| crystal | space group | theory | resistivity temperature coefficient α at room temperature [% per K] | electrical resistivity at 77 K [μΩ·cm] | 8 nm wire resistivity at room temperature along the best of three axes [μΩ·cm] | current-weighted MFP at room temperature [nm] | τ$_{Drude}$ (300 K) [fs] | electronic heat conductivity λ$_{e}$ at room temperature by the Wiedemann–Franz–Lorenz law [W m⁻¹ K⁻¹] |
|---|---|---|---|---|---|---|---|---|
| La$_{8}$GeAs$_{3}$Se$_{4}$ | R-3m | DFT (r2SCAN) | 0.35 | 3.9 | 54 | 11 | 16 | 32 |
| HfRuPtZn | F-43m | DFT (r2SCAN) | 0.36 | 1.7 | 85 | 59 | 79 | 77 |
| Cu$_{2}$TiP | I4$_{1}$/amd | DFT (r2SCAN) | 0.39 | 4.4 | 51 | 5.6 | 13 | 19 |
| Ta$_{3}$ZrC$_{4}$ | Pm-3m | PBEsol + spin-orbit coupling | 0.41 | 2.4 | 23 | 5.3 | 5.8 | 43 |